| crystal | symmetry | system | method | remark | result |
|---|---|---|---|---|---|
| rhombohedral MgCdZn2O4 | R3m | - | r2SCAN | - | unit-cell edge length a 3.287 angstrom; unit-cell edge length c 32.88 angstrom; crystal density 5.368 g/cm³; avg. NN distance rNN 1.985 angstrom |
| orthorhombic Ru2CuPtO8 | Immm | biaxially strained by -1% in the (100) plane | r2SCAN | without LO-TO splitting | maximum zone-center phonon frequency (no LO-TO splitting) 757 cm-1 |
| tetragonal Y5Te | P4/mmm | - | WC | doubtful: it includes the strain energy of another functional's geometry | ΔEf -0.38 eV atom⁻¹ |
| orthorhombic WPdCo | Cmcm | - | PBEsol | - | θD^el 395.4 K |
| W2MoGeC4 | P3m1 | -0.5% biaxial strain in the (11-20) plane | r2SCAN | - | volume 12.5 A^3/atom |
| orthorhombic Ba4SeTe3 | Pmmm | under 6 GPa pressure | HSE06 | - | calculated minimum direct band gap 2.053 eV |
| tetragonal Zr3GeO8 | I-42m | - | PBEsol | - | static dielectric constant κ 24.6 |
| cubic NbRuAs | F-43m | - | r2SCAN | - | orientationally averaged effective hole mass (harmonic average) 0.602 m0 |
| tetragonal Ag2CuTaTe4 | P-42m | under 3 GPa pressure | r2SCAN | - | lowest zone-centre optic mode frequency (negative when imaginary) 36.21 cm-1; average electronic part of the relative permittivity 8.107; n_avg (long-wavelength limit, mean over directions) 2.847 |
| hexagonal Sc2GeN | P6_3/mmc | - | MS-PBEl | - | volume 15.7 A^3/atom |
| monoclinic Ca2SnF8 | C2/m | - | MS2 | - | average electron effective mass 0.72 m0 |
| rhombohedral Ta3Mo3Pt2 | R32 | - | EAM (force field) | - | volume 16.9 A^3/atom |
| SnSi3O8 | Pmmm | - | PET-OMat-S (machine-learned potential) | without LO-TO splitting | maximum zone-center phonon frequency (no LO-TO splitting) 912 cm-1 |
| orthorhombic IrCrO4 | Cmmm | - | LDA | - | electronic density of states near the Fermi level (within about 0.4 eV) 0.366 states/eV per atom; spin polarization ratio near the Fermi energy 26.45 %; maximum local spin moment 1.973 Bohr magnetons |
| rhombohedral MgInAlO4 | R3m | - | vdW-DF-cx | - | calculated minimum direct band gap 2.899 eV |
| Na2GeCl4 | Cmmm | - | HSE06 | - | ΔEf -1.44 eV atom⁻¹ |
| rhombohedral Al3PO7 | R3m | - | r²SCAN+rVV10 | - | volume 10.1 A^3/atom |
| orthorhombic Al2STe2 | Imm2 | - | r²SCAN+D3(BJ) | - | calculated minimum direct band gap 2.941 eV |
| tetragonal KTlBr2 | P4/mmm | - | PET-OMAD-S (machine-learned potential) | - | volume 35.1 A^3/atom |
| rhombohedral GeSc2Se4 | R3m | - | LDA | without LO-TO splitting | maximum zone-center phonon frequency (no LO-TO splitting) 295 cm-1 |
| monoclinic AgHfNbO5 | C2/c | keeping the AgHfVO5 lattice | r2SCAN | doubtful: it relaxed to a cell whose proportions differ from the given one's by over 8% | calculated band gap 2.48 eV |
| cubic AlAgCu4 | F-43m | - | LDA | - | ΔEf -0.02 eV atom⁻¹ |
| monoclinic Hg4S2SeTe | C2/m | keeping the Pb4S2SeTe lattice | TM | doubtful: a control may not isolate what it is meant to, or may not be quite as described | electronic density of states near the Fermi level (within about 0.2 eV) 0.272 states/eV per atom |
| tetragonal Ti2CuGe | P4/mmm | keeping the Ti2CuSn lattice | HSE12s | without LO-TO splitting | maximum zone-center phonon frequency (no LO-TO splitting) 276 cm-1 |